{"formula": "HfY2N3", "sg": "I4/mmm, no. 139", "xc": "DFT (PBEsol)", "remark": "without LO-TO splitting", "highest optical phonon frequency at Γ [cm⁻¹]": 560}
{"formula": "AgHg2BSe4", "sg": "I-4", "xc": "DFT (PBEsol)", "remark": "without LO-TO splitting", "highest optical phonon frequency at Γ [cm⁻¹]": 541}
{"formula": "Ti6IrCo", "sg": "I4/mmm", "xc": "DFT (PBEsol)", "remark": "without LO-TO splitting", "highest optical phonon frequency at Γ [cm⁻¹]": 280}
{"formula": "Pd7InSb2As2", "sg": "C2/m", "xc": "PET-OMAD-S (machine-learned potential)", "remark": "without LO-TO splitting", "highest optical phonon frequency at Γ [cm⁻¹]": 277}